DFT results

dissociative electron capture by gaseous MoOClBr to give MoOBr + Cl⁻ by B2GP-PLYP-D3(BJ)//ωB97X-D3(BJ) (remark: not checked against measurements) => thermodynamic threshold (T = 0 K) 0.96 eV
the gas-phase dissociative electron attachment e⁻ + c-C3H6 → C3H5⁻ (SMILES [CH]1CC1) + H, parent molecule: cyclopropane by ωB97M-V//ωB97X-D3(BJ) (remark: not checked against measurements) => thermodynamic threshold (T = 0 K) 4.26 eV
gas-phase electron-impact dissociative ionization CuF2 + e⁻ → F⁺ + CuF + 2e⁻ by ωB97M-V//ωB97X-D3(BJ) (remark: not checked against measurements) => thermodynamic threshold (T = 0 K) 21.18 eV
the gas-phase dissociative ionization e⁻ + Ru(allyl)Cl(CO)3 → Ru(allyl)(CO)3 + Cl⁺ + 2 e⁻ by PBE0-D3(BJ)//ωB97X-D3(BJ) (remark: not checked against measurements) => thermodynamic threshold (T = 0 K) 16.39 eV
reaction WCl2(OH)(g) + e⁻ → WCl2(g) + OH⁺(g) + 2e⁻ by B2GP-PLYP-D3(BJ)//ωB97X-D3(BJ) (remark: not checked against measurements; a ground state's spin is unsure) => thermodynamic threshold (T = 0 K) 17.84 eV
the gas-phase dissociative ionization e⁻ + GeF4 → GeF3 + F⁺ + 2 e⁻ by PBE0-D3(BJ)//ωB97X-D3(BJ) (remark: not checked against measurements) => thermodynamic threshold (T = 0 K) 22.52 eV
gas-phase dissociative electron attachment e⁻ + AlCl2(OiPr) → AlCl(OiPr) + Cl⁻ by B2GP-PLYP-D3(BJ)//ωB97X-D3(BJ) (remark: not checked against measurements) => thermodynamic threshold (T = 0 K) 1.46 eV
SiBrI⁻ + I dissociation channel of electron attachment to an isolated SiBrI2 molecule by r²SCAN-D4//ωB97X-D3(BJ) (remark: not checked against measurements) => thermodynamic threshold (T = 0 K) 0.01 eV
B⁻ formation via the gas-phase ion-pair process B(PH3) + e → B⁻ + PH3⁺ + e by CCSD(T)//ωB97X-D3(BJ) (remark: not checked against measurements; a ground state's spin is unsure) => thermodynamic threshold (T = 0 K) 9.93 eV
the gas-phase dissociative electron attachment e⁻ + SiMe2Cl2 → SiMe2Cl⁻ + Cl by ωB97M-V//ωB97X-D3(BJ) (remark: not checked against measurements) => thermodynamic threshold (T = 0 K) 3.43 eV
gas-phase dissociative electron attachment e⁻ + SnMeF3 → SnF3⁻ + CH3 by r²SCAN-D4//ωB97X-D3(BJ) (remark: not checked against measurements) => thermodynamic threshold (T = 0 K) -1.22 eV
gas-phase dissociative ionization e⁻ + NMe → N⁺ + CH3 + 2 e⁻ by ωB97M-V//ωB97X-D3(BJ) (remark: not checked against measurements) => thermodynamic threshold (T = 0 K) 17.76 eV
the gas-phase dissociative electron attachment e⁻ + InMe(OEt) → InMe + OEt⁻ by B2GP-PLYP-D3(BJ)//ωB97X-D3(BJ) (remark: not checked against measurements) => thermodynamic threshold (T = 0 K) 0.24 eV
gas-phase dissociative electron attachment e⁻ + GeMeF → GeMe + F⁻ by ωB97M-V//ωB97X-D3(BJ) (remark: not checked against measurements) => thermodynamic threshold (T = 0 K) 2.12 eV
gas-phase ion-pair formation e⁻ + TeMe(NCO) → TeMe⁺ + NCO⁻ + e⁻ by CCSD(T)//ωB97X-D3(BJ) (remark: not checked against measurements) => thermodynamic threshold (T = 0 K) 7.34 eV
the gas-phase dissociative ionization e⁻ + CF3CH2CHF2 → CF3CH2CHF⁺ + F + 2 e⁻, parent molecule: 1,1,1,3,3-pentafluoropropane by CCSD(T)//ωB97X-D3(BJ) => thermodynamic threshold (T = 0 K) 13.61 eV